Calculated properties

Formula  Space group  Method  Result
In3Au10Ca4  Cmce  r²SCAN  mean Bader atomic volume of calcium 12.9 Å^3; mean Bader atomic volume of gold 24.8 Å^3; mean Bader atomic volume of indium 18.9 Å^3
C12H12Br2CdN2  C2/c  r²SCAN+rVV10  mean Bader atomic volume of nitrogen 14.1 Å^3; mean Bader atomic volume of hydrogen 6.3 Å^3; mean Bader atomic volume of cadmium 16.5 Å^3; mean Bader atomic volume of carbon 10.0 Å^3; mean Bader atomic volume of bromine 39.2 Å^3
C9H25IN3NaO  C2/m  r²SCAN+rVV10  mean Bader atomic volume of sodium 9.2 Å^3; mean Bader atomic volume of carbon 8.4 Å^3; mean Bader atomic volume of oxygen 21.4 Å^3; mean Bader atomic volume of nitrogen 11.0 Å^3; mean Bader atomic volume of hydrogen 6.6 Å^3; mean Bader atomic volume of iodine 52.8 Å^3
Al2Zn3Ca  Cmcm  r²SCAN  mean Bader atomic volume of calcium 14.9 Å^3; mean Bader atomic volume of zinc 22.6 Å^3; mean Bader atomic volume of aluminum 14.0 Å^3